DFT results

Q: What does r²SCAN+rVV10 give for triclinic Au(AsF6)2 (P-1)?
A: The average Bader volume per Au atom is 18.1 Å³, the average Bader volume per As atom is 5.2 Å³ and the average Bader volume per F atom is 13.8 Å³.

Task: estimate the r²SCAN+rVV10 result for Tl5At2Br3 (C2/m).
Answer: average Bader volume per Tl atom 33.3 Å³, average Bader volume per At atom 53.4 Å³ and average Bader volume per Br atom 39.1 Å³

Task: estimate the r²SCAN+rVV10 result for orthorhombic K2Al2Si3S10 (Fdd2).
Answer: average Bader volume per K atom 23.4 Å³, average Bader volume per Al atom 5.2 Å³, average Bader volume per Si atom 5.7 Å³ and average Bader volume per S atom 33.9 Å³

Q: What does r2SCAN meta-GGA give for Ta2Pd5Pt5 (C2/m)?
A: The average Bader volume per Ta atom is 11.9 Å³, the average Bader volume per Pd atom is 14.9 Å³ and the average Bader volume per Pt atom is 17.1 Å³.

Q: What does r2SCAN meta-GGA give for orthorhombic La2TeO6 (P212121)?
A: The average Bader volume per La atom is 18.9 Å³, the average Bader volume per Te atom is 8.6 Å³ and the average Bader volume per O atom is 15.0 Å³.

Task: estimate the r2SCAN meta-GGA result for hexagonal Zr3Fe2In3 (P-62m).
Answer: average Bader volume per Zr atom 15.8 Å³, average Bader volume per Fe atom 18.4 Å³ and average Bader volume per In atom 24.1 Å³

Task: estimate the r²SCAN+U result for cubic BiCu3O4 (Pm-3n).
Answer: average Bader volume per Bi atom 15.6 Å³, average Bader volume per Cu atom 11.0 Å³ and average Bader volume per O atom 11.1 Å³

Q: What does r2SCAN meta-GGA give for tetragonal Pt9Zn2Sn (P4/mmm)?
A: The average Bader volume per Pt atom is 16.7 Å³, the average Bader volume per Zn atom is 9.8 Å³ and the average Bader volume per Sn atom is 13.3 Å³.